DFT results

Formula; Symmetry; Theory; Shear modulus μ [GPa]; Young's modulus [GPa]
ordered W0.5Mo0.5C; P-6m2; PBE; 262; 635
CaNi2Si; P63/mmc; PBE; 39; 101